Within BEEF-vdW, MgLu2O4 (space group Imma) is found to have an effective mass of electrons of 0.37 mₑ.